With GFN1-xTB (tight binding), we obtain for Ga$_{3}$AlAs$_{4}$ in Pm, no. 6 (under biaxial strain of +1% in the (001) plane) a volume per atom of 24 Å3/atom.
With r²SCAN+rVV10, we obtain for Fe7Co in P-6m2 a magnetic moment per atom of 2.5 Bohr magnetons per atom.
With PBE+D3, we obtain for AlBN$_{2}$ in Amm2, no. 38 (P = 4 GPa) a calculated band gap of 2.7 eV.
With DFT-PBE, we obtain for NiPd$_{5}$Ge$_{2}$Si in Pm, no. 6 (same cell size and shape as PtPd$_{5}$Ge$_{2}$Si) an electronic DOS in a window of about ±0.2 eV centered on the Fermi energy of 0.257 states/eV per atom.
Calculations on BeZnSeTe in P3m1, no. 156 (under biaxial strain of -0.75% in the (0001) plane) with optB88-vdW yield a strain energy of 1.145 meV/atom and a mean in-plane stress σ$_{∥}$ (positive = tensile) of -1.121 GPa.
When RbF (Fm-3m) is measured, the band gap is 10.4 eV. With GW (G0W0 from PBEsol), we obtain for rocksalt rubidium fluoride a calculated direct band gap of 9.164 eV.
Calculations on Sn$_{2}$Ge$_{3}$Si$_{3}$ in R3m, no. 160 with DFT-PBE yield an electronic DOS in a window of about ±0.2 eV centered on the Fermi energy of 0.054 states/eV per atom.
With PET-OMat-S (machine-learned potential), we obtain for MgFe2B2 in I4/mmm (remark: not the ground state) an arithmetic mean of the Voigt and Reuss shear moduli of 87.18 GPa, a Young's modulus E in the Hill approximation of 225.5 GPa, a C11 of 257.0 GPa, a C12 of 192.1 GPa, a C13 of 97.45 GPa and a C33 of 349.8 GPa.